Simulation summary

r2SCAN+rVV10 predicts that AgC2Sb (C2/m) has a formation energy of 0.0 eV per atom. r2SCAN+U predicts that CoGaNbO6 (P2/c) has a formation energy of -2.0 eV per atom. DFT-r2SCAN gives Ta6GeBi (P4/nmm) a density of 14.66 g/cm³, an energy above competing phases of 74 meV/atom, a cohesive energy of 6.83 eV/atom and a states at Fermi level of 0.67 per eV per atom. DFT-r2SCAN predicts that the Sc-Rh-Cu compound ScRhCu2 (P4mm) has a calculated band gap of 0.0 eV. r2SCAN+rVV10 gives YCF7 (P2_1) a calculated least direct gap of 8.13 eV. DFT-HSE06 predicts that silver hexachlororhenate(IV) (R-3) has a calculated band gap of 2.5 eV. r2SCAN+rVV10 gives Ge5C2F2 (P-1) a volume of 18 Å³ per atom. DFT-HSE06 gives SrI2Br4 (I4_1/a) a calculated least direct gap of 2.04 eV and a calculated band gap with spin-orbit coupling of 1.95 eV. DFT-r2SCAN gives the Tc-Mn-Os compound TcMnOs6 (P-6m2) a shear modulus of 224 GPa and a Young's modulus of 557 GPa. DFT-PBEsol gives the Co-Cu-Be compound Co5Cu3Be8 (Pm-3m) a volume of 9 Å³ per atom. DFT-r2SCAN gives NiTiB6N6F6 (P312) a formation energy of -2.0 eV per atom. r2SCAN+U predicts that actinium cobalt oxide (AcCoO3) (Ibam) has a magnetic moment of 0.0 μB per atom. DFT-r2SCAN predicts that the Co-Ni-Be compound CoNi3Be4 (Cmmm) has a magnetic moment of 0.0 μB per atom. DFT-r2SCAN gives CaIrO3F (Pc) a density of 6.38 g/cm³, an energy above competing phases of 141 meV/atom and a cohesive energy of 5.08 eV/atom. derived from the RPA on a second structure type (on r2SCAN's orbitals) predicts that half-Heusler ZrCoAs (type: ZrBeSi) has an absolute RPA energy difference from the ZrBeSi-type form of 117 meV per atom. r2SCAN+U gives nickel titanium molybdenum oxide (NiTiMoO6) (P-42_1m) (remark: the magnetic order is undecided) a largest atomic moment of 1.66 μB, a magnetisation of 0.24 T and a lead of parallel spins over the best other order of 0.0 meV per magnetic atom.